{"formula": "orthorhombic Ba3 In2 P4", "sg": "Pnnm", "case": "T/K = 300", "xc": "r²SCAN+rVV10", "median phonon mean free path for heat conduction [nm]": 42, "median group speed of heat-conducting phonon modes [km s⁻¹]": 2.0, "median phonon lifetime (heat-carrying modes) [ps]": 21}
{"formula": "trigonal Cu2 O4 Sc1 Y1", "sg": "P-3m1", "case": "electrons", "xc": "r²SCAN + spin-orbit coupling", "600 K Seebeck coefficient when doped to 1e+18 carriers per cubic centimeter [uV/K]": -694, "600 K Seebeck coefficient when doped to 1e+19 carriers per cubic centimeter [uV/K]": -496, "600 K Seebeck coefficient when doped to 1e+20 carriers per cubic centimeter [uV/K]": -301, "600 K Seebeck coefficient when doped to 1e+21 carriers per cubic centimeter [uV/K]": -125}
{"formula": "Cu6TaNbTe8", "sg": "P-4m2", "xc": "r²SCAN+rVV10 and r²SCAN", "frequency of the most intense IR-active phonon [1/cm]": 264, "intensity of the strongest infrared line [km/mol]": 60.1, "total infrared absorption intensity [km/mol]": 232, "frequency of the highest polar LO mode [1/cm]": 267}
{"formula": "orthorhombic Al1 K2 Na1 P2", "sg": "Ibam", "case": "electrons", "xc": "HSE06 + spin-orbit coupling", "600 K Seebeck coefficient when doped to 1e+18 carriers per cubic centimeter [uV/K]": -529, "600 K Seebeck coefficient when doped to 1e+19 carriers per cubic centimeter [uV/K]": -339, "600 K Seebeck coefficient when doped to 1e+20 carriers per cubic centimeter [uV/K]": -179, "600 K Seebeck coefficient when doped to 1e+21 carriers per cubic centimeter [uV/K]": -65}
{"formula": "rhombohedral B6 Cd1 Hf1 O18 Sr6", "sg": "R-3", "xc": "DFT (r2SCAN)", "Raman shift of the strongest line [1/cm]": 285, "percent of the area under the Raman spectrum due to the strongest band": 19, "Raman efficiency (strongest line) [×10⁻⁹ per cm per sr]": 24, "total Raman scattering efficiency [×10⁻⁹ per cm per sr]": 130, "isotropic average of the electronic dielectric tensor": 3.12}
{"formula": "TiFeRhAl", "sg": "F-43m", "xc": "r²SCAN + spin-orbit coupling", "remark": "The undoped crystal's own electrons and holes change the coefficient by 10 μV/K or more up to 10¹⁹ per cm³ at 600 K and up to 10²⁰ at 900 K, and the second set's often at heavier doping and lower temperature too. Those values hang on the gap, and on giving electrons and holes the same relaxation time. HSE06 gives these bands a gap of 1.28 eV", "intrinsic thermopower at 300 K with a scattering rate proportional to the density of states [uV/K]": 585, "intrinsic thermopower at 600 K with a scattering rate proportional to the density of states [uV/K]": 309, "intrinsic thermopower at 900 K with a scattering rate proportional to the density of states [uV/K]": 216}
{"formula": "cubic Al4 As1 Sb3", "sg": "P-43m", "xc": "r²SCAN+rVV10", "specific heat capacity at 300 K [J g⁻¹ K⁻¹]": 0.330}
{"formula": "Ba2SnSbP", "sg": "P21/m", "case": "electrons", "xc": "HSE06 + spin-orbit coupling", "900 K Seebeck coefficient when doped to 1e+18 carriers per cubic centimeter [uV/K]": -125, "900 K Seebeck coefficient when doped to 1e+19 carriers per cubic centimeter [uV/K]": -162, "900 K Seebeck coefficient when doped to 1e+20 carriers per cubic centimeter [uV/K]": -133}
{"formula": "monoclinic Sc2 Se3", "sg": "C2/m", "xc": "r²SCAN + spin-orbit coupling", "remark": "The undoped crystal's own electrons and holes change the coefficient by 10 μV/K or more up to 10¹⁸ per cm³ at 900 K, and the second set's often at heavier doping and lower temperature too. Those values hang on the gap, and on giving electrons and holes the same relaxation time. r2SCAN usually makes a gap too narrow. HSE06 gives these bands a gap of 1.24 eV", "undoped thermopower at 600 K with ∇T along the direction of best electrical conduction [uV/K]": -125, "undoped thermopower at 900 K with ∇T along the direction of best electrical conduction [uV/K]": -99, "intrinsic Seebeck coefficient along the second most conductive axis at 600 K [uV/K]": -54, "intrinsic Seebeck coefficient along the second most conductive axis at 900 K [uV/K]": -26, "undoped Seebeck coefficient along the third-best conducting direction at 600 K [uV/K]": 41, "undoped Seebeck coefficient along the third-best conducting direction at 900 K [uV/K]": -11}
{"formula": "cinnabar-type HgSe", "xc": "r²SCAN+rVV10", "average linear CTE at 100 K [ppm/K]": 18.3, "average linear CTE at 200 K [ppm/K]": 18.7, "average linear CTE at 300 K [ppm/K]": 18.7, "average linear CTE at 400 K [ppm/K]": 18.7, "average linear CTE at 500 K [ppm/K]": 18.7, "average linear CTE at 700 K [ppm/K]": 18.7, "lab value": "HgSe (sphalerite, F-43m): linear thermal expansion coefficient = 5.46 10⁻⁶/K (300 K)"}
{"formula": "orthorhombic Cu1 S4 Sc1 Zr1", "sg": "Imma", "case": "electrons", "xc": "HSE06 + spin-orbit coupling", "300 K Seebeck coefficient when doped to 1e+18 carriers per cubic centimeter [uV/K]": -334, "300 K Seebeck coefficient when doped to 1e+19 carriers per cubic centimeter [uV/K]": -155, "300 K Seebeck coefficient when doped to 1e+20 carriers per cubic centimeter [uV/K]": -47}
{"formula": "triclinic Ag2 S3 Se1 Sn1 Sr1", "sg": "P1", "xc": "r²SCAN+rVV10", "average Ag vibrational frequency ωav [1/cm]": 77, "average Sr vibrational frequency ωav [1/cm]": 83, "average Sn vibrational frequency ωav [1/cm]": 146, "average Se vibrational frequency ωav [1/cm]": 137, "average S vibrational frequency ωav [1/cm]": 219}
{"formula": "cubic Ba1 In1 Nb1 O6 Sr1", "sg": "F-43m", "case": "holes", "xc": "r²SCAN + spin-orbit coupling", "peak thermoelectric power factor per relaxation time at 300 K [×10¹⁰ W/(m K² s)]": 35, "peak thermoelectric power factor per relaxation time at 600 K [×10¹⁰ W/(m K² s)]": 63, "peak thermoelectric power factor per relaxation time at 900 K [×10¹⁰ W/(m K² s)]": 77}
{"formula": "monoclinic Ba1 Ge2 Hf1 O7", "sg": "C2", "xc": "DFT (r2SCAN)", "frequency of the most intense IR-active phonon [1/cm]": 709, "intensity of the strongest infrared line [km/mol]": 1739, "total infrared absorption intensity [km/mol]": 8995, "frequency of the highest polar LO mode [1/cm]": 872}
{"formula": "monoclinic La2 Mn1 S6 Zr1", "sg": "P21/c", "xc": "DFT (r2SCAN)", "average La vibrational frequency ωav [1/cm]": 99, "average Mn vibrational frequency ωav [1/cm]": 136, "average Zr vibrational frequency ωav [1/cm]": 160, "average S vibrational frequency ωav [1/cm]": 221}
{"formula": "cotunnite-type PbBr2", "sg": "Pnma", "case": "electrons", "xc": "HSE06 + spin-orbit coupling", "300 K Seebeck coefficient when doped to 1e+18 carriers per cubic centimeter [uV/K]": -694, "300 K Seebeck coefficient when doped to 1e+19 carriers per cubic centimeter [uV/K]": -496, "300 K Seebeck coefficient when doped to 1e+20 carriers per cubic centimeter [uV/K]": -298, "300 K Seebeck coefficient when doped to 1e+21 carriers per cubic centimeter [uV/K]": -109}